r²SCAN+rVV10 run on tetragonal Mg4ZnGa(110) surface [P4/mmm, tetragonal], 4.6 Å thick film finished: work function = 3.6 eV